InP (indium phosphide) (F$\bar{4}$3m), antimony on an indium site at an antiphase domain boundary lying on (110), after shear displacement parallel to the boundary plane, starting from the ideal structure, defect charge q = 0; r2SCAN meta-GGA; Bader charge of Sb at the site nearest the fault plane: 0.32 e; d$_{min}$(Sb–X) at the site nearest the fault plane, X = any neighboring atom: 2.559 Å; net atomic charge of Sb from Bader analysis, far from the fault: 0.77 e; shortest bond length of Sb in the bulk-like region away from the fault: 2.673 Å; relaxation volume far from the fault: 11.1 Å³